First-principles data

Crystal; Space group; Functional; Result
MgAs2O6; C2/m; PBEsol+U; electron band mass 0.42 m_e
Tl2SnZn2Te4; C2/m; PET-MAD-S 1.6 (machine-learned potential); "shear modulus (VRH average) 11.46 GPa; E_Hill 29.29 GPa; Poisson's ratio νH in the Hill approximation 0.278; aggregate compressional wave velocity VP 2.355 km/s; transverse sound velocity vt of the polycrystalline aggregate 1.307 km/s; ΘD (elastic) 136.3 K"